Compound, Case, Theory, Remark, Result
"AlN(10-10) fully covered with Al-OH and N-H groups (one OH per top Al, one H per top N)", "Cl atom (in Cl5Si2; bonded to Si; one of 5 alike) of the adsorbed product of the step O-H* + Si2Cl6 → O-Si(SiCl3)Cl2* + HCl (SiCl3 = trichlorosilyl), coverage 1.08 per nm²", HSE06 ΔSCF on r2SCAN+rVV10 geometries, "not checked against measurements; the surface is metastable, as it has a lower form; the product may have lower forms", Cl 2p3/2 core-electron binding energy shift (ΔCEBE) relative to Cl bound to Si in an isolated Si2Cl6 molecule -1.62 eV
•Ge≡Si3 dangling-bond center close to the SiO2/relaxed Si0.75Ge0.25(001) interface, "0.5 Å into the Si0.75Ge0.25 from interface 2, total charge 0, reaction: Ge• + HCl → Ge-Cl + H", LC-ωPBE, "one path at one site in one model; the released atom ends up bonded, not free; not checked against measurements", "energy change from the isolated neutral dangling bond and gaseous HCl to the initial state 0.19 eV; ΔETS vs. DB⁰ + HCl(g) 1.38 eV; final-state energy on the reaction path, measured from the unreacted neutral dangling bond and isolated HCl 0.43 eV"